Computed values

crystal & system & method & remark & result \\
\hline
α-cristobalite SiO2(101) with 4.9 single silanols per nm² & reaction Mg-O-H* + SiMe3(NMe2) → Mg-O-SiMe3* + HNMe2 (next cycle's ligand exchange; following O-H* + MgCp2 → O-Mg(C5H5)* + CpH and then O-Mg(C5H5)* + H2O → O-Mg(OH)* + CpH; the grafted Mg is bonded to two O and one OH of the surface), 1.63 nm² cell & r2SCAN+rVV10 & not checked against measurements; other bonds change too; the reference surface relaxed to a lower form; the starting fragment isn't quite the equation's & ΔE from infinitely separated reactants to infinitely separated products -0.71 eV; reaction energy ΔE from non-interacting reactants to adsorbed products, desorption not included -1.69 eV; ΔE_des (gaseous product) 0.98 eV \\
the reaction CCHCHCHCHC* → CCHCHCCHC* + H* on Al/Ru-terminated RuAl(110) & - & r2SCAN+rVV10//rev-vdW-DF2 & not checked against measurements; the slab's lower magnetic state isn't used & ΔE of reaction with adsorbates at infinite separation 0.05 eV \\
amorphous SiBCN (hydrogen content 8 at.%, cell composition Si₂₈B₂₄N₅₄C₈H₁₀) & reaction B-C + CH3OH → B-OCH3 + H-C of one molecule with one B-C bond, one typical scissile bond (1.55 Å), attack at B bearing 2 N and 1 C, leaving-group C attached to 2 B and 2 Si at 99°, 111° and 118° to the scissile bond & r2SCAN+rVV10 & this method missed its lab check on reaction energies; the glass is a bond-switching model; this glass's gap and easiest reactions may be those of defects & ΔE_rxn (vs. free molecule + empty glass, negative = favourable) -0.08 eV \\
otherwise clean Si(001) 2×1 & reaction CH3* + H* → CH4(g) (recombinative desorption) at facing atoms of two dimer rows (Si-CH3 and Ge-H), A_cell = 2.36 nm² & r2SCAN+rVV10 & not checked against measurements; a bare dimer is flat rather than buckled in some state; a structure isn't fully relaxed & reaction energy to the adsorbed products, before desorption 1.60 eV \\
O₃* → O₂* + O* step on the (101̄5) facet of Ru precovered with 1.2 DMPD per nm² & 1.69 nm² cell, dmpd: 2,4-dimethylpentadienyl & RPBE//rev-vdW-DF2 & not checked against measurements; an adsorbed state may be short-lived; it may split as it lands & ΔE of reaction with adsorbates at infinite separation -3.32 eV \\
surface decomposition of CH₂CH* to C₂H₂* + H* on the Al termination of NiAl(100) & - & rev-vdW-DF2 & not checked against measurements & ΔE of reaction with adsorbates at infinite separation -0.32 eV \\
adatom-reconstructed clean Si(111)-2×2 & reaction P(SiH3)3(g) → P(SiH3)2* + SiH3* (dissociative adsorption; P(SiH3)2 goes to the Si adatom and SiH3 to the Si rest atom) at an adatom and the nearest rest atom (bare Si and bare Si), in-plane supercell area 1.54 nm² & rev-vdW-DF2//r2SCAN+rVV10 & not checked against measurements & E_rxn (product vs. separated reactants) -2.28 eV \\
Ge(100)-(2×1), with one F on each dimer atom & etch step (*Ge)2(*GeF)GeF + H(g) → (*Ge)2GeHF + *GeF• (H• breaking the Ge-Ge dimer bond), 1.28 nm² cell & r2SCAN+rVV10 & not checked against measurements & energy of reaction (infinitely separated reactants to product) -1.97 eV \\
decomposition of SiH₃CH₃* to SiH₂CH₃* + H* over silicon-terminated tetragonal MoSi₂(112) with preadsorbed bromine (6.5 atoms/nm²) & slab cell with a surface area of 1.24 nm² & optB88-vdW//rev-vdW-DF2 & not checked against measurements; the surface itself rearranges; the layer rearranges into a higher form than its reference, and a lower one may exist; the layer has a lower arrangement that the search missed & ΔE of reaction with adsorbates at infinite separation 0.06 eV \\
dissociation of adsorbed CH₃CHC into adsorbed CH₂CHC and H on Ir(100) & - & RPBE//rev-vdW-DF2 & not checked against measurements & ΔE of reaction with adsorbates at infinite separation -0.02 eV \\
HI(ads) → H(ads) + I(ads) on Mo(110) at 6.2 nm⁻² Br precoverage & slab cell with a surface area of 1.12 nm² & optB88-vdW//rev-vdW-DF2 & not checked against measurements & ΔE of reaction with adsorbates at infinite separation -2.18 eV \\
fluorinated (0001)-oriented alpha-phase Al₂O₃, fluorine areal density 15.3×10¹⁴ cm⁻² & ligand transfer F* + Al(CH3)3 → CH3* + AlF(CH3)2, which hands CH3 to a top Al atom (originally bonded to 3 O and 3 F; already with 1 CH3 in place of as many F), 1.37 nm² slab cell & rev-vdW-DF2//r2SCAN+rVV10 & not checked against measurements; a surface atom is also pulled from its site; other bonds change too & final-state energy before desorption, relative to the separated reactants 0.20 eV \\